First-principles data

Calculations on CsLi3Ta4Se12 (Im-3) with r2SCAN yield a formation energy of -0.93 eV per atom.
Calculations on orthorhombic ordered MgP$_{0.5}$As$_{1.5}$ (Cmc2$_1$, orthorhombic) with PET-MAD-S 1.6 (machine-learned potential) yield a formation energy of -0.33 eV per atom.
Calculations on Hg4S2SeTe (I-42m) with PET-MAD-S 1.6 (machine-learned potential) yield a formation energy of -0.21 eV per atom.
Calculations on tetragonal MnNi$_6$Hg (P4/mmm, tetragonal) with PBEsol yield a formation energy of 0.05 eV per atom.
Calculations on CoPd2PtGe8 (C2) with LDA (remark: doubtful: it includes the strain energy of another functional's geometry) yield a formation energy of -0.25 eV per atom.
With PET-OMat-S (machine-learned potential), we obtain for Ni2Cu2InSb (P-6m2) a formation energy of -0.01 eV per atom.
With PBEsol, we obtain for tetragonal WMn$_2$Ni (P4/mmm, tetragonal) a formation energy of -0.02 eV per atom.
With r2SCAN, we obtain for GaIn5P3Sb3 (Pmm2) a formation energy of -0.27 eV per atom.